Simulation summary

| Formula | System | Theory | Remark | Quadrupole coupling C_Q of ¹⁷O [MHz] | Field-gradient asymmetry η |
|---|---|---|---|---|---|
| amorphous In-Ga-Zn oxide (In:Ga:Zn = 10:1:1) | O atom (bonded to 4 In; 3.94 Å from the defect) at interstitial H (charge -1; as H on metal; nearest metals In at 1.8 Å, In at 2.6 Å, In at 2.9 Å, In at 3.0 Å and In at 3.1 Å) | DFT-r2SCAN | such values missed their lab check; a learned potential made the glass; the structure isn't a minimum in HSE06; usually not the lowest form at this charge | 1.73 | 0.78 |